[PBEsol (partly with r²SCAN force constants) + T-matrix] 4H-silicon carbide, yttrium at the carbon position, 4H polytype, quasi-cubic (k) C site, charge +2, 1 unpaired electron, Y relaxed off the site (remark: not checked against measurements; the defect's scattering is probably a little low; a weak resonance can come from the cell's size; leaves out scattering by the defect's spin or reorientation; from a small supercell, whose images affect the defect strongly): resonance frequency for phonon scattering = 2.6 THz
[HSE06 (partly with r²SCAN force constants) + T-matrix] zinc-blende GaAs [F-43m], Pb on Ga's site, charge +1 (remark: not checked against measurements; the defect's scattering is probably a little low; a weak resonance can come from the cell's size; from a small supercell, whose images affect the defect strongly): resonance frequency for phonon scattering = 1.6 THz
[PBEsol (partly with r²SCAN force constants) + T-matrix] alpha-gallium(III) oxide [R-3c, No. 167], tantalum at the gallium position, charge +2 (remark: not checked against measurements; the defect's scattering is probably a little low; a weak resonance can come from the cell's size): resonance frequency for phonon scattering = 2.7 THz
[HSE06 (partly with r²SCAN force constants) + T-matrix] α-Al2O3 [R-3c], Hf on Al's site, charge +1 (remark: not checked against measurements; the defect's scattering is probably a little low; a weak resonance can come from the cell's size): resonance frequency for phonon scattering = 3.5 THz